{"compound": "Na3LaEr2S6", "space_group": "C2/m", "method": "r2SCAN meta-GGA", "hole mass (normal to the ab plane) [m_e]": 1.3, "hole mass (along b) [m_e]": 1.6, "hole mass (along a) [m_e]": 1.6}
{"compound": "Hf2ON2", "space_group": "P1", "method": "r2SCAN + spin-orbit coupling", "valence spin splitting [meV]": 13, "valence spin splitting coefficient α [eV Å]": 0.13, "conduction spin splitting [meV]": 0.00, "conduction spin splitting coefficient α [eV Å]": 0.07}
{"compound": "AgPbOBr", "space_group": "P4/nmm", "method": "r2SCAN+rVV10 shifted to the HSE06 gap", "computed onset above band gap [eV]": 0.03, "onset of direct absorption at 10 per μm [eV]": 4.13, "direct absorption at 589 nm [per μm]": 2.6, "efficiency of an ideal solar cell 0.5 μm thick by direct absorption [%]": 29.6}
{"compound": "YMnGe3", "space_group": "P63/mmc", "method": "r2SCAN meta-GGA", "wavelength (dip in reflectance) [nm]": 490, "reflectance (dip in reflectance) [%]": 51}